DFT results

Within HSE06, Br substituting for F (3-fold site) in Na2CrF4 (P21/c) (1 in 16) is found to have a calculated largest energy gap near the Fermi level of 3.033 eV, a calculated energy of the lowest unoccupied state relative to the highest occupied state of 3.033 eV, a total magnetic moment per cell of 16 Bohr magnetons and a largest local spin magnetic moment μ_spin of 3.324 Bohr magnetons.
Within OFR2, Ti substituting for V (site 1 of 2) in TaV3Mo4 (Pmmm) (1 in 12) (remark: doubtful: it includes the strain energy of another functional's geometry) is found to have a substitution energy of 0.3 eV.
Within vdW-DF2, Bi substituting for S in 1T-TiS2 (P-3m1) (1 in 18) (remark: doubtful: it includes the strain energy of another functional's geometry) is found to have a substitution energy of 2.7 eV.
Within MACE-MPA-0 (machine-learned potential), monoclinic CoPdAs6(100) (C2/m, no. 12) (d_slab = 8.4 Å) is found to have an E_surf of 0.8 J m⁻².
Within PET-OMat-S (machine-learned potential), tetragonal RuPt2Ni2Al5 (P4mm, no. 99) is found to have an elastic constant C44 of 94.62 GPa, a VRH Poisson's ratio of 0.337, a longitudinal sound speed in the polycrystalline material of 5.304 km/s, a polycrystalline shear wave velocity of 2.630 km/s and a Debye characteristic temperature from elastic data of 369.8 K.
Within PET-OMat-S (machine-learned potential), a neutral vacant Te site (site 2 of 2) in triclinic Y6Si2SbTe3 (P-1, no. 2) (pure-element reservoirs, 36-atom supercell) is found to have a formation enthalpy of 3.7 eV.
BaGa3Al4 (P4/mmm) was studied in BEEF-vdW, where its near-Fermi-level density of states (DOS, window half-width ≈ 0.4 eV) equals 0.238 states/eV per atom.
triclinic CsSnSe3(100) (P-1, no. 2) (d_slab = 17.7 Å) was studied in PBEsol, where its calculated band gap E_g equals 1.1 eV.
In substituting for Si (site 4 of 4) in Sn2GeSi2 (Imm2) (25% In) was studied in r2SCAN, where its a equals 4.282 Å, its b equals 4.145 Å, its c lattice constant equals 31.26 Å, its mean distance between the dopant and its 4 nearest neighbours equals 2.748 Å and its per-atom volume change ΔV/V_0 equals 5.917 %.
Within r2SCAN, cubic Sc2Ir6B(111) (Fm-3m, no. 225) (d_slab = 4.6 Å) is found to have a near-Fermi-level density of states (DOS, window half-width ≈ 0.2 eV) of 0.647 states/eV per atom.
Ni substituting for Pt (next to 5 Ag and 3 Pt) in Sr2Pt5Ag5 (Pmmm) (1 in 10) was studied in r2SCAN, where its substitution energy equals 1.0 eV.
monoclinic AlB5N6(100) (C2, no. 5) (d_slab = 11.9 Å) was studied in r2SCAN (remark: doubtful: the cell isn't fully relaxed), where its IP equals 7.1 eV.